{"compound": "bare rutile TiO2(110)", "system": "ordered monolayer of the carboxylic acid C8H8O2 (R-COOH → RCOO* + H*, R = benzyl, H* on a surface anion), 2.61 × 10¹⁴ molecules/cm², 1 per cell", "method": "r2SCAN+rVV10 on rev-vdW-DF2 geometries", "remark": "this kind of calculation missed its lab check; sensitive to the slab's thickness; such changes were mostly too negative", "work function change upon coating (vacuum level shift, no band bending) [eV]": -1.79}
{"compound": "pristine (110) face of RuO2", "system": "ordered monolayer of the sulfonic acid C12H26O3S (R-SO3H → RSO3* + H*, R = dodecyl, H* on a surface anion), 5.1 × 10¹⁴ molecules/cm², 2 per cell", "method": "optB88-vdW on rev-vdW-DF2 geometries", "remark": "this kind of calculation missed its lab check; r2SCAN+rVV10's magnetism here may be an artefact; such changes were mostly too negative; noisy by about 0.05 eV; not every molecule is bonded to the surface; protons moved, so the layer isn't quite the equation's product; without spin, though the layer may be magnetic", "Φ_coated − Φ_uncoated [eV]": -1.00}
{"compound": "adsorbate-free Cu(110) surface", "system": "ordered monolayer of the phosphonic acid C12H27O3P (R-PO(OH)2 → RPO3H* + ½ H2, R = dodecyl), 4.46 × 10¹⁴ molecules/cm², 2 per cell", "method": "rev-vdW-DF2", "remark": "this kind of calculation missed its lab check; such changes were mostly too negative; a thicker slab binds a little more weakly", "Φ_coated − Φ_uncoated [eV]": -0.49}
{"compound": "pristine (100) face of TiN", "system": "ordered monolayer of the phosphonic acid C18H39O3P (R-PO(OH)2 → RPO3H* + ½ H2, R = octadecyl), 3.2 × 10¹⁴ molecules/cm², 2 per cell", "method": "rev-vdW-DF2", "remark": "this kind of calculation missed its lab check; such changes were mostly too negative", "Φ_coated − Φ_uncoated [eV]": 0.32}